DFT results

When amorphous Al60Zr26Mg14 oxide is calculated with r²SCAN+rVV10 (remark: a learned potential made the glass), the clamped-ion relative permittivity is 3.32 and the ε_s is 13.2.